With r²SCAN+rVV10, we obtain for Rb2USe2Br2 (I4/mmm) an average volume per atom of 37 Å3/atom.

With DFT-r2SCAN, we obtain for HfRh2Pd (P4/mmm) an average volume per atom of 15 Å3/atom.